Computed values

## hydroxylated monoclinic HfO2(-111), with 2.3 terminal OH and 2.3 bridging OH per nm², reaction (O)2Hf(NEtMe)2* + H2O → (O)2Hf(NEtMe)(OH)* + HNEtMe (co-reactant's ligand exchange; following O-H* + Hf(NEtMe)4 → O-Hf(NEtMe)3* + HNEtMe and then O-H* + O-Hf(NEtMe)3* → (O)2Hf(NEtMe)2* + HNEtMe; the grafted Hf is bonded to three O of the surface), 1.31 nm² cell
RPBE//r2SCAN+rVV10 results
remark: r2SCAN+rVV10 missed its lab check on barriers; the path ends above the lowest product, and the step's own rise may be far lower
E_a,overall incl. desorption (largest energy increase from any state to a later one): 0.64 eV